We ran r²SCAN+rVV10 on the 151Eu Mössbauer spectrum of C10H18Cl3EuN2O5 (P-1) and found that its Eu isomer shift relative to EuF₃ is 1.1 mm/s. When CaV2O4 (P21/c) is calculated with r²SCAN+U, the effective mass of holes normal to the (100) plane is 4.6 mₑ, the effective mass of holes in the b direction is 19 mₑ and the hole effective mass along the c axis is 28 mₑ.